Calculated properties

compound  symmetry  case  measured  method  remark  result
tetradymite-type Sb2SeTe2  R-3m, #166  +3.6% shear strain between [1-100] and [0001]  -  vdW-DF3-opt2  -  strain energy 2.882 meV/atom; tangential stress 0.763 GPa
Nb2AlSn3  Fdd2, #43  -  -  DFT (r2SCAN)  -  atomic volume 22.0 A^3/atom
NaGeP  P6_3mc, #186  -  -  RPA@r2SCAN  -  E_form -0.37 eV per atom
SrPbZn2Cl8  I-4, #82  -  -  DFT (r2SCAN)  -  E_form -1.74 eV per atom
Ba3Mn2O5  Immm, #71  -  -  hybrid DFT (HSE06)  -  calculated energy band gap 0.00 eV
UAsTe  P4/nmm, #129  +4.5% biaxial strain in the (001) plane, other dimensions held  unstrained UAsTe (UGeTe type, I4/mmm): ordered moment 1.6 μB (for U)  HISS  -  density of states within about 0.2 eV of the Fermi energy 0.236 states/eV per atom; electron spin polarization in an energy window around E_F 25.25 %; largest local spin magnetic moment μ_spin 2.012 Bohr magnetons; strain energy 56.06 meV/atom; average of the two in-plane principal stresses (tension taken as positive) 7.134 GPa
NaSrHgBi  F-43m, #216  -3% biaxial strain in the (001) plane  -  GLLB-SC  doubtful  hole conductivity effective mass (directional harmonic mean) 0.256 m₀
LaY2Co2B2O3  I4/mmm, #139  -  -  OFR2  -  calculated energy band gap 0.00 eV
CrAl4  I4/m, #87  spins ferromagnetic  -  DFT (LDA)  -  density of states within about 0.4 eV of the Fermi energy 0.574 states/eV per atom; electron spin polarization in an energy window around E_F -3.33 %; largest local spin magnetic moment μ_spin 0.212 Bohr magnetons
NaCdInCl6  P312, #149  -  -  DFT (PBEsol)  -  electron effective mass m* 0.45 m₀
TiNi3Si2  C2/m  -  -  DFT (r2SCAN)  -  E_form -0.63 eV per atom
CdGeMg2O4  Pmm2, #25  on the lattice of CdSnMg2O4  -  hybrid DFT (HSE06)  -  calculated energy band gap 1.09 eV
C14H8S2  P2_1/c, #14  at 4 GPa  -  HSE06+D3  -  calculated direct band gap 2.955 eV; hole conductivity effective mass (directional harmonic mean) 1.555 m₀
Lu3CuSiSe7  P63  on the lattice of La3CuSiSe7  -  DFT (PBEsol)  -  calculated direct band gap 1.713 eV
Ca3SiO  Pm-3m, #221  -  -  SCAN  -  E_form -1.65 eV per atom
TiWAl6  C2/m, #12  +0.5% uniaxial strain along [100]  -  DFT (r2SCAN)  -  unit cell dimension a 9.252 Å; b 3.773 Å; unit cell dimension c 7.631 Å; crystal density 5.391 g cm⁻³; average nearest-neighbor distance 2.679 Å; shortest Ti–neighbor distance in the first coordination shell 2.681 Å